formula  symmetry  system  theory  result
Bi3AsTe6  Pm  -  DFT (r2SCAN)  magnetic moment 0.00 Bohr magnetons per atom
W2CsO6  No. 227  no spin  r2SCAN+rVV10  ρ_calc 7.26 g/cm^3; cohesive energy per atom 6.22 eV atom⁻¹; DOS at the Fermi level 1.204 per eV per atom
Zn2CuNi  No. 123  -  DFT (r2SCAN)  formation enthalpy -0.17 eV atom⁻¹
Zn2Th  No. 191  (10-11) face  r2SCAN+rVV10  surface energy 1.31 J/m^2
HfMnLiSe4  No. 74  -  DFT (r2SCAN)  calculated minimum direct band gap 0.40 eV
Co3Fe13  No. 123  -  DFT (r2SCAN)  bulk modulus B_0 192 GPa
Th2Ru  C2/m  (20-1) surface  DFT (r2SCAN)  E_ad of F using r²SCAN -3.027 eV
Pd4InSb  Pnma  (111) surface  DFT (r2SCAN)  WF 4.55 eV
GaCaP  No. 62  -  r2SCAN+rVV10  shear modulus of elasticity 39 GPa; Young's modulus of elasticity 95 GPa
AlCuTm  No. 189  (11-21) face  DFT (r2SCAN)  surface energy 1.46 J/m^2
ZnCd2O3  No. 44  -  HSE06+D3  formation enthalpy -1.16 eV atom⁻¹
SnTi15S32  No. 166  -  r2SCANh  magnetic moment 0.00 Bohr magnetons per atom